Simulation summary

According to PBEsol on HSE06 geometries, interstitial H (charge +1; 4.5 Å into the 4H-SiC from the interface at the Si face (0001) of 4H-SiC; nearest its centre are H at 0.0 Å, C at 1.1 Å and Si at 1.7 Å) in a stack of SiO₂ on the (0001) and (000-1) surfaces of 4H-SiC (remark: atoms' shifts narrowly missed their lab check; one small model of the interface) has a defect-induced C 1s BE shift without final-state effects (one atom 2.6 Å from the defect center, higher signed value of the 2 site types there) of 0.68 eV, a defect-induced initial-state Si 2p core-level shift for one atom 2.7 Å from the defect center of 0.49 eV, a defect-induced initial-state Si 2p core-level shift for one atom 2.8 Å from the defect center of 0.48 eV, an initial-state ΔBE(C 1s) due to the defect (avg. of 2 atoms, 2.9 Å from defect center) of 0.42 eV, a defect-induced initial-state C 1s core-level shift for one atom 3.0 Å from the defect center of 0.69 eV and an initial-state ΔBE(Si 2p) due to the defect (avg. of 2 atoms, 3.1 Å from defect center) of 0.46 eV.